According to r2SCAN+rVV10, the reaction H* + H* → H2(g) (recombinative desorption) at two bonded surface atoms (Ge-H and Sn-H) on H/Ge(110) (1.36 nm² cell) (remark: this method missed its lab check on barriers; a higher saddle may lie on the way; the surface rearranged as it relaxed) has an activation barrier of 1.93 eV and a reverse barrier (from the adsorbed products) of 1.01 eV.

At the rev-vdW-DF2 level, the surface step CH2CHCH2O* + O* → CH2CHCHO* + OH* on the (111) face of copper (remark: this method missed its lab check) shows an activation barrier from the separately adsorbed reactants of 0.75 eV.

According to r2SCAN+rVV10, the coincidence interface of Rh(111) with N-terminated TiN(111) (matched at 16:13 surface cells, rotated by 13.9°, TiN strained by -0.4% and -0.4%) (remark: the same calculation in r2SCAN missed its lab check; an idealized interface) has a work of adhesion of 2.85 J/m².

According to r2SCAN-D4/SMD//B3LYP-D4 with 12 explicit outer waters, the aqueous equilibrium [Hf(OH)2(H2O)6]²⁺ + H2O2 ⇌ [Hf(HO2)(OH)(H2O)5]²⁺ + 2 H2O (ligand, in any protonation state: peroxide) (remark: not checked against measurements, and ωB97M-V/SMD's mean absolute error on binding constants is 1.8 log units) has a log10 of the equilibrium constant at 25 °C of 5.2.

At the LAK on r2SCAN geometries level, an O atom (neighbours Zn at 1.85 Å (which has 3 O), In at 2.06 Å (4 O), In at 2.10 Å (6 O); 3.24 Å from the defect) at an O vacancy holding one H (charge 0; as H on metal; the missing O was bonded to 1 In and 2 Ga; nearest metals In at 2.0 Å, Zn at 2.2 Å, In at 3.1 Å, Ga at 3.2 Å and Ga at 3.2 Å) in amorphous oxide with a metal composition of In:Ga:Zn = 2:3:1 (remark: a learned potential made the glass; this form is never the stable one in HSE06) shows a net s spin on the atom (in its PAW sphere) of 0.007 electrons and a net p spin on the atom (in its PAW sphere) of 0.053 electrons.

According to rev-vdW-DF2, the elementary step *CH3CHCH → *CH3CCH + *H over Sc/Si-terminated ScSi(010) (lattice parameters ordered c < a < b) (remark: this method missed its lab check; the program warned about an electronic state) has an activation barrier from the adsorbed reactant of 1.19 eV.

According to r2SCAN ΔSCF, an O atom (of a hydroxyl; neighbours Zn at 2.02 Å (which has 5 O), Zn at 2.08 Å (4 O), In at 2.41 Å (3 O); H at 0.976 Å; 0.98 Å from the defect) at interstitial H (charge -1; as a hydroxyl; nearest metals Zn at 2.4 Å, Zn at 2.4 Å, In at 2.6 Å, Zn at 2.7 Å and Zn at 2.7 Å) in amorphous oxide with a metal composition of In:Ga:Zn = 1:3:6 (remark: a learned potential made the glass; metals trap two of the electrons, and in HSE06 such forms are almost never as stable as charge +1; without the cell's charged background, about 0.2 eV higher per unit of positive charge) has a core-level O 1s binding-energy shift (relative to its element's mean in the defect-free film) of 1.19 eV.

At the LAK on r2SCAN geometries level, an O atom (bonded to 2 In and 1 Ga; 3.54 Å from the defect) at an O vacancy holding two H (charge 0; as one H on metal and a hydroxyl; the missing O was bonded to 3 In; nearest metals In at 2.0 Å, In at 2.1 Å, In at 2.3 Å, Zn at 3.0 Å and Zn at 3.2 Å) in InGaZnO4 with an amorphous structure (remark: such values missed their lab check; a learned potential made the glass; it may ionize in a larger cell; includes a lasting rearrangement of the glass) shows a quadrupole coupling C_Q of ¹⁷O of 4.55 MHz.

According to r2SCAN on r2SCAN+rVV10 geometries, an N atom (bonded to 2 N) of intact adsorbed benzotriazole on bare Si(100) slab with p(2×2) dimer buckling (coverage 0.85 per nm²) has a Bader charge of N (ground state) of -0.02 e.

According to r2SCAN on HSE06 geometries, N on Si's site in beta-Si3N4 (P63/m) (charge -2, spin 1/2, about C1 symmetry, nucleus: Si with 4 N at 1.72 to 1.78 Å, 2.6 Å from the atom with the most spin) has a net spin on the atom (in its Voronoi cell) of 0.009 electrons.

At the transition-state theory on ωB97M-V//r2SCAN+rVV10 level, tetrakis(dimethylamido)hafnium adsorbed on a full inhibitor layer of acetic acid (bound by AcOH + OH* → C2H3O2* + H2O; 0.7 per nm²) on methyl-terminated amorphous SiO2 with residual OH (2.8 Si-CH3 and 1.4 OH per nm²), a model of SiOCH (1.45 nm² cell) (remark: not checked against measurements; one patch of a glass that a learned potential made; the slab may have a lower form; with estimated vibrations) shows a Arrhenius activation energy of molecular desorption (250 °C) of 0.78 eV, a log10 of the rate constant of molecular desorption in s⁻¹ (150 °C) of 9.8, a log10 of the rate constant of molecular desorption in s⁻¹ (250 °C) of 11.6 and a log10 of the rate constant of molecular desorption in s⁻¹ (350 °C) of 12.8.

According to transition-state theory on HSE06-D3(BJ)//r2SCAN+rVV10, the reaction [C8H17S]* + MoO2Cl2 → Cl* + [C8H17S]MoO2Cl at a full inhibitor layer of 1-octanethiol (bound by OctSH + OH* → C8H17S* + H2O; 4.5 per nm²) on a-Al2O3 with a surface OH coverage of 7.2 per nm² (1.11 nm² cell, gas at 10 Pa) (remark: not checked against measurements; from a constrained structure, not a true saddle; one patch of a glass that a learned potential made; the slab has a lower form; the top may be a constrained point on the way into the layer; with estimated vibrations) has a Arrhenius activation energy of the reaction from the adsorbed state (400 °C) of 0.23 eV, a log10 of the rate constant of the reaction from the adsorbed state in s⁻¹ (400 °C) of 10.5, a log10 of the reverse rate constant in s⁻¹ (400 °C) of 6.2 and a log10 of the reaction probability per collision (400 °C) of -3.7.

According to r2SCAN+rVV10, a C atom (bonded to 3 H and O) of intact adsorbed MeOH on hydroxyl-terminated wurtzite ZnO(0001) with bridging OH at a surface density of 5.6 nm⁻² (coverage 0.92 per nm²) (remark: the slab has an unscreened polarization field; a bond of the surface opens) has a shortest bond length C-H of 1.09 Å, a longest bond length C-H of 1.10 Å, a bond length C-O of 1.42 Å and a height above the adsorbate-free surface's top heavy atom of 1.5 Å.

According to optB88-vdW//rev-vdW-DF2, the reaction Ru(EtCp)2(g) + 28 N2O(g) → Ru(s) + 14 CO2(g) + 9 H2(g) + 28 N2(g) (remark: this method missed its lab check, putting depositions too far uphill) has an electronic reaction energy of -64.83 eV, a reaction free energy with each gas at 1 bar (200 °C) of -82.42 eV, a reaction free energy with each gas at 1 bar (300 °C) of -85.49 eV and a reaction free energy with each gas at 1 bar (400 °C) of -88.63 eV.

According to ωB97X-D3(BJ), gaseous Ir(SiH3)⁺ (doublet, rearranged, cation of: (silyl)iridium) has a zero-point energy of 0.645 eV, a lowest harmonic wavenumber of 124 cm-1 and a highest harmonic wavenumber of 2393 cm-1.

At the B2GP-PLYP-D3(BJ)//ωB97X-D3(BJ) level, gaseous WO2F2 (name: difluorodioxotungsten) (remark: not checked against measurements) shows an adiabatic ionization energy of 12.20 eV, a vertical electron affinity of 0.30 eV, an adiabatic electron affinity of 1.53 eV and an anion vertical detachment energy of 2.50 eV.

According to r2SCAN-D4/SMD//B3LYP-D4, the wet chemical oxidation of the Si-Si bond in silicon (cluster model SiF3-SiH3) by aqueous HO2⁻ (3 further explicit waters, etchant at 1 mol/L, multistep oxidation) (remark: this method missed its lab check) has a Gibbs energy of the fifth transition state relative to the separated reactants (Si-O forms, Si-Si breaks, O-O breaks and H transfer, 25 °C) of -56.1 kJ/mol and a Gibbs energy of the product complex relative to the separated reactants (25 °C) of -595.8 kJ/mol.

According to PBEsol, tetragonal (P42/nmc) ZrO2 with Bi on 12.5% of the cation sites and compensating vacancies on 3.12% of the O sites (stress-free, one quasi-random Zr28Bi4O62 cell) (remark: the same calculation in r2SCAN+rVV10 missed its lab check) has an energy relative to the polar Pca21 phase of -24.2 meV per formula unit.

According to r2SCAN + one-dimensional multiphonon theory with HSE06 coupling, Ta_Ge in Ge (net spin 1 μB at charge 0 and 2 μB at charge -1) (remark: other routes probably dominate; such values missed their lab check badly, and real capture can be far faster) has a direct multiphonon capture cross-section at 300 K (electron capture at charge 0) of 6.6e-24 cm².

According to rev-vdW-DF2, the (112) surface of NbAl3 (I4/mmm) (axes: 3.8 × 3.8 × 8.6 Å) (remark: not checked against measurements) has a surface energy of 1.85 J/m².

At the r2SCAN+rVV10 level, a single Nb adatom on suspended graphene containing a H-passivated divacancy, one H on each of its 4 edge atoms (at the transition state for passing through) shows a distance from the sheet's mid-plane of 0.05 Å, a Bader charge of Nb of 1.84 e, a Hirshfeld moment of Nb of 0.12 μB, a net spin moment of 1 μB, a shortest Nb-H distance of 1.75 Å and a shortest Nb-C distance of 1.98 Å.

According to rev-vdW-DF2, Ni(CH3N(CH3)CH2C(CH3)O) adsorbed on Ni/Si-terminated NiSi(010) (axes b < a < c) (remark: this method missed its lab check) has a formation energy (against Ni(s), CH4(g), H2O(g), NH3(g) and H2(g)) of 2.29 eV.

According to LAK on r2SCAN geometries, Ge (Fd-3m) doped with 1.56 at.% substitutional P (6.8×10²⁰ cm⁻³) (periodic array of neutral dopants, at the undoped r2SCAN lattice, no spin-orbit coupling, conduction band edge taken at L) (remark: the same calculation in HSE06 missed its lab check) has a calculated change in the band gap on doping (between the host-like band edges) of -0.031 eV.

At the binary-encounter-Bethe (BEB) theory on Hartree-Fock orbitals with an ωB97M-V threshold level, gaseous C3F8 (name: octafluoropropane) (remark: not checked against measurements; its ionization threshold is unsure) shows an electron energy at the peak of the ionization cross section of 130 eV.

According to detailed balance with unit sticking on r2SCAN+rVV10//rev-vdW-DF2, C6H6/γ-TiAl(110) (Al-terminated) (remark: the same calculation in rev-vdW-DF2 missed its lab check on binding energies; the slab's lower magnetic state isn't used) has a log10 of the desorption rate constant in s⁻¹ (200 °C) of 10.3, a log10 of the desorption rate constant in s⁻¹ (300 °C) of 11.0 and a log10 of the desorption rate constant in s⁻¹ (400 °C) of 11.5.

According to r2SCAN on r2SCAN+rVV10 geometries, a free-standing (101) slab of nonpolar orthorhombic (Pbcn) ZrO2 with 5 cation layers (indexed on a 5.0 × 5.6 × 5.2 Å cell, bare) (remark: not checked against measurements) has an energy of the crystal that it was cut from relative to the bulk monoclinic (P21/c) phase of 125.9 meV per cation.

According to r2SCAN+rVV10, the ligand transfer F* + Zn(C2H5)2 → C2H5* + ZnF(C2H5), which hands C2H5 to a top Hf atom (originally bonded to 5 F and 3 O) on F-terminated m-HfO2(-111) (18.3 F nm⁻²) (1.31 nm² cell) (remark: the starting site has a lower form; the surface is metastable, as it has a lower form) has a C-Hf distance at the transition state (a bond that the reaction forms) of 2.45 Å, a Zn-F distance at the transition state (a bond that the reaction forms) of 2.50 Å, a Zn-C distance at the transition state (a bond that the reaction breaks) of 2.09 Å, a F-Hf distance at the transition state (a bond that the reaction breaks, shorter of two) of 1.96 Å, a F-Hf distance at the transition state (a bond that the reaction breaks, longer of two) of 3.20 Å and a lower bound on the transition state's imaginary frequency of 110 cm-1.

According to RPBE//r2SCAN+rVV10, the reaction SiCl3CH3(g) → SiCl2CH3* + Cl* (dissociative adsorption) at two neighbouring atoms of a step's edge (bare Si and bare Si) on bilayer-stepped 4H-SiC(000-1), otherwise H-saturated (2.62 nm² cell) (remark: not checked against measurements; a structure isn't fully relaxed; its electronic state is in doubt) has an adsorption energy before reaction (negative if bound) of 0.15 eV and a reaction energy (from the separated reactants to the product) of -1.54 eV.

According to optB88-vdW//rev-vdW-DF2, the surface step C2H2* + O* → CHC* + OH* on the (321) face of molybdenum (remark: not checked against measurements) has a reaction energy (each species adsorbed separately) of 0.50 eV.

According to ωB97M-V/SMD//B3LYP-D4, the wet-chemical oxidation of the Ge-Ge bond in a GeH2(OH)-GeH3 cluster representing germanium by aqueous HO2⁻ (3 further explicit waters, etchant at 1 mol/L, one-step oxidation) (remark: this method missed its lab check; the change with temperature is unreliable; ωB97M-V's barriers for Ge and SiGe are far above those from measured etch rates) has a Gibbs energy barrier at 80 °C (largest rise from the reactants or any minimum reached first) of 95.4 kJ/mol and a log10 of the Eyring rate per bond in s⁻¹ (80 °C, 1 mol/L of etchant) of -1.2.

At the RPBE//rev-vdW-DF2 level, the reaction Ta(Cp)* + H* → Ta* + CpH* on Si-terminated TaSi2(10-12) (remark: this method puts whole depositions too far uphill) shows a reaction energy (each species adsorbed separately) of 2.59 eV.

At the HSE06 on r2SCAN geometries level, Hf-doped InGaZnO4 (R3m, 25% of In sites substituted, 3.1×10²¹ cm⁻³) (crystal with Ga and Zn in separate layers, periodic array of neutral dopants, at the undoped r2SCAN lattice, no spin-orbit coupling) (remark: this method missed its lab check) shows an optical effective mass along c (undoped host with as many electrons in rigid bands) of 1.05 m_e and an optical effective mass perpendicular to c (undoped host with as many electrons in rigid bands) of 0.532 m_e.